[r²SCAN+rVV10] InCrSe3 (P21/m): centre of gravity of the occupied Se 4p states with respect to the top of the valence band = -2.71 eV
[DFT (r2SCAN)] CuIrSiS4 (Imma, No. 74): centre of gravity of the occupied S 3p states with respect to the top of the valence band = -4.17 eV
[r²SCAN+rVV10] ZnIn2Te4 (P-42m): centre of gravity of the occupied Te 5s states with respect to the top of the valence band = -10.75 eV, Te 5p orbital occupancy per atom = 4.5, centre of gravity of the occupied Te 5p states with respect to the top of the valence band = -2.15 eV
[r²SCAN+rVV10] Ag2SnTe2Se (Cmc21, No. 36): centre of gravity of the occupied Te 5s states with respect to the top of the valence band = -11.23 eV, Te 5p orbital occupancy per atom = 4.6, centre of gravity of the occupied Te 5p states with respect to the top of the valence band = -2.56 eV, Se 4p orbital occupancy per atom = 4.6, centre of gravity of the occupied Se 4p states with respect to the top of the valence band = -3.60 eV